First-principles data

monoclinic In3GaSb2Bi2 in Cm by PET-OMat-S (machine-learned potential) -> ΔH_f -0.03 eV per atom
trigonal In2GaAs3 (indium gallium arsenide) in P3m1, P3m1 ordering, 17% unlike pairs by LDA (remark: doubtful: it includes the strain energy of another functional's geometry) -> relative energy vs. the P3m1 ordering with 33% heteroatomic pairs -0.304 meV atom⁻¹
bcc iron in Im-3m, +1.5% strain applied along the [110] axis by MEAM (force field) -> E(ε) − E(0) 1.899 meV atom⁻¹, longitudinal stress in uniaxial tension (+) or compression (−) 3.453 GPa
Fe8Co7Ni in P4/mmm, -1% biaxial strain in the (001) plane by PBE -> strain perpendicular to the (001) plane 1.329 %